Simulation summary

| crystal | space group | system | theory | remark | result |
|---|---|---|---|---|---|
| RbMgAgTe$_{2}$ | No. 119 | under uniaxial strain of -0.5% in the [001] direction | mBEEF | - | volume 33 Å³ per atom |
| Mg2LiNi | P4/mmm | - | r2SCAN meta-GGA | - | density 3.012 g/cm³; mean distance to the nearest neighbour 2.735 Å; lattice constant a 4.492 Å; lattice constant c 3.121 Å; mean distance from the Li site to its 14 nearest neighbours 2.916 Å |
| MgTl$_{2}$S$_{4}$ | No. 166 | cell parameters taken from MgTl$_{2}$Se$_{4}$ | HSE06+D3(BJ) | - | computed smallest direct gap 1.201 eV |
| Cs$_{2}$NaCdF$_{6}$ | No. 225 | - | PET-MAD-S 1.6 (machine-learned potential) | - | volume 18 Å³ per atom |
| BeAg₂SnTe₄ | I4̄ | - | optB86b-vdW | doubtful | mean electron effective mass 0.19 electron masses |
| Ni$_{3}$GaSi$_{2}$ | No. 191 | - | AM05 | - | density of states within about 0.2 eV of the Fermi level 0.338 states/eV per atom |
| ordered Mg$_{0.5}$Zn$_{0.5}$BeS$_{2}$ | No. 111 | - | DD-RSH-CAM | - | computed band gap 4.9 eV |
| RuRhPtAl$_{3}$ | No. 38 | +3% equibiaxial strain in (001), other strain components zero | r2SCAN meta-GGA | - | mean distance to the nearest neighbour 2.612 Å; shortest distance from Rh to its first shell of neighbours 2.606 Å; longest distance from Rh to its first shell of neighbours 3.177 Å |